Simulation summary

A Si–Zn defect pair (SiGa–ZnGa) in zinc-blende GaAs (space group F-43m, No. 216) (charge 0) was studied in r²SCAN (remark: such values missed their lab check; one k-point can split like atoms by about 0.3 eV), where its initial-state As 3d BE shift vs. pristine bulk (one atom, 1.4 Å from defect center) equals 0.06 eV, its mean initial-state As 3d binding energy shift of 2 atoms at 3.1 Å from the defect centre, relative to the pristine crystal equals 0.36 eV, its mean initial-state As 3d binding energy shift of 2 atoms at 3.2 Å from the defect centre, relative to the pristine crystal equals -0.34 eV, its initial-state As 3d core-level binding-energy shift relative to the perfect crystal (single atom 4.2 Å from the defect center, lower value of the 2 inequivalent sites at that distance) equals -0.35 eV and its initial-state As 3d core-level shift (CLS, binding-energy scale) from pristine bulk for one atom in the shell 4.2 Å from the defect center, higher in value of the shell's 2 site classes equals 0.38 eV.

Re replacing Ga (ReGa) in CuAu-type GaInAs2 (In and Ga in alternate (001) planes (the real alloy is mostly random), charge 0) was studied in r²SCAN (remark: such values missed their lab check; one k-point can split like atoms by about 0.3 eV), where its mean initial-state As 3d binding energy shift of 4 atoms at 2.4 Å from the defect centre, relative to the pristine crystal equals 0.00 eV.

A C–vacancy defect pair (CAs–VAs) in zinc-blende AlAs (space group F-43m, No. 216) (charge +2) was studied in r²SCAN (remark: such values missed their lab check; one k-point can split like atoms by about 0.3 eV), where its initial-state As 3d BE shift vs. pristine bulk (one atom, 3.4 Å from defect center) equals 0.73 eV, its mean initial-state As 3d binding energy shift of 2 atoms at 4.4 Å from the defect centre, relative to the pristine crystal equals 0.37 eV, its mean initial-state As 3d binding energy shift of 4 atoms at 5.2 Å from the defect centre, relative to the pristine crystal equals 0.29 eV, its mean initial-state As 3d binding energy shift of 3 atoms at 5.4 Å from the defect centre, relative to the pristine crystal equals 0.79 eV, its initial-state As 3d BE shift vs. pristine bulk (one atom, 5.9 Å from defect center) equals 0.25 eV and its initial-state As 3d BE shift vs. pristine bulk (one atom, 6.1 Å from defect center) equals 0.80 eV.